Calculated properties

Q: What does r2SCAN meta-GGA give for In replacing Ga (site 5 of 7) in rhombohedral Ga₇P₃As₃Sb in R3m (1/21 substitution)?
A: The substitution energy E_sub is 0.17 eV.

Task: estimate the HSE06 hybrid DFT result for Ag replacing Ir in trigonal Al₆IrSi₂ in P31m (1/6 substitution).
Answer: substitution energy E_sub 3.62 eV

Q: What does r2SCAN meta-GGA give for Pd replacing Pt (site 2 of 5) in tetragonal Sn₃GaPt₁₂ in P4/mmm (1/24 substitution)?
A: The substitution energy E_sub is -0.23 eV.

Task: estimate the GGA-PBEsol result for Pb replacing Ag (16-fold site) in rhombohedral Ag₆Au₇ in R-3m (1/24 substitution).
Answer: substitution energy E_sub -0.13 eV

Task: estimate the HSE06 hybrid DFT result for Sb replacing Pb (site 1 of 2) in monoclinic Pb₄MgS₅ in C2/m (1/12 substitution).
Answer: substitution energy E_sub 1.70 eV

Q: What does MACE-MPA-0 (machine-learned potential) give for Al substituting for Sn in MoSn2 in I4/mcm (1 in 16)?
A: The substitution energy E_sub is 0.24 eV.

Q: What does GGA-PBEsol give for P replacing Ge in orthorhombic ordered Si₀.₅Ge₀.₅ in Pnnm (1/16 substitution)?
A: The substitution energy E_sub is 0.37 eV.

Task: estimate the optB88-vdW result for B substituting for N (3-fold site) in W2N3 in P63/mmc (1 in 24) (remark: doubtful: it includes the strain energy of another functional's geometry).
Answer: substitution energy E_sub -3.47 eV

Task: estimate the HSE06 hybrid DFT result for Sn replacing As (site 3 of 3) in trigonal Al₆P₂As₃Sb in P3m1 (1/9 substitution).
Answer: substitution energy E_sub 2.64 eV

Task: estimate the HSE06 hybrid DFT result for Cd replacing Mg (next to 3 Ir and 5 Rh) in rhombohedral Rh₃IrMg₄ in R-3m (1/16 substitution).
Answer: substitution energy E_sub 1.05 eV

Q: What does rVV10 give for As substituting for S (site 4 of 5) in Zr2Sn2S5Se3 in P3m1 (1 in 20)?
A: The substitution energy E_sub is 2.65 eV.

Task: estimate the DFT-LDA result for Tl replacing Ga in orthorhombic SnGaAuZr in Pmmm (1/8 substitution) (remark: doubtful: it includes the strain energy of another functional's geometry).
Answer: substitution energy E_sub 0.94 eV

Q: What does r²SCAN-L give for Si replacing Al (site 3 of 3) in tetragonal Al₅In₂Sb₇ in I-4m2 (1/10 substitution) (remark: doubtful: it includes the strain energy of another functional's geometry)?
A: The substitution energy E_sub is 1.78 eV.

Q: What does GGA-PBEsol give for Cd replacing Ga (site 2 of 3) in monoclinic ordered In₀.₄Ga₀.₆P₀.₆As₀.₄ in Cm (1/9 substitution) (remark: doubtful)?
A: The substitution energy E_sub is 0.88 eV.

Task: estimate the MACE-MPA-0 (machine-learned potential) result for La replacing Y in cubic Co₄HfY in F-43m (1/4 substitution).
Answer: substitution energy E_sub 0.80 eV

Q: What does MACE-MPA-0 (machine-learned potential) give for Ge replacing Bi (site 2 of 2) in rhombohedral Bi₂IrLiO₆ in R3 (1/6 substitution)?
A: The substitution energy E_sub is -0.16 eV.

Q: What does HSE06 hybrid DFT give for Mo replacing Zr in cubic ZrScBa₂O₆ in Fm-3m (1/4 substitution)?
A: The substitution energy E_sub is -1.48 eV.

Task: estimate the r²SCAN+SOC result for Lu replacing Sc in hexagonal Sc₂La₃Ge₃ in P6₃/mcm (1/8 substitution) (remark: doubtful: it includes the strain energy of another functional's geometry).
Answer: substitution energy E_sub -0.05 eV

Q: What does r2SCAN meta-GGA give for Al replacing In in tetragonal InAuBa₂O₄ in P4/mmm (1/4 substitution)?
A: The substitution energy E_sub is -3.58 eV.

Q: What does r²SCAN+D4 give for P substituting for Te (site 1 of 4) in In7GaTe4Se4 in Pm (1 in 8) (remark: doubtful: it includes the strain energy of another functional's geometry)?
A: The substitution energy E_sub is 1.30 eV.

Q: What does PET-OMat-S (machine-learned potential) give for Ag replacing Ti in monoclinic Nb₂TiC₂ in C2/c (1/6 substitution)?
A: The substitution energy E_sub is 4.35 eV.

Task: estimate the HSE06 hybrid DFT result for Te replacing S in monoclinic In₂CdS₂Se₂ in C2 (1/10 substitution).
Answer: substitution energy E_sub 0.48 eV

Q: What does HSE06 hybrid DFT give for Au replacing Ag in monoclinic AgMo₇ in C2/m (1/4 substitution)?
A: The substitution energy E_sub is -0.83 eV.

Q: What does r2SCAN meta-GGA give for Sc replacing Sr in rhombohedral MoSr₃O₆ in R-3 (1/12 substitution)?
A: The substitution energy E_sub is -0.70 eV.